Calculated properties

HSE06 (partly with r2SCAN force constants) + T-matrix and Boltzmann transport run on β-SiC, C-site Ni, N_defect = 1E+20 cm-3, zero defect charge (remark: the same calculation in r2SCAN missed its lab check; may not be converged in the phonon mesh; from a small supercell, whose images affect the defect strongly) finished: thermal conductivity (lattice part, 200 K) = 171 W/(m K), thermal conductivity (lattice part, 400 K) = 119 W/(m K), thermal conductivity (lattice part, 600 K) = 92.9 W/(m K)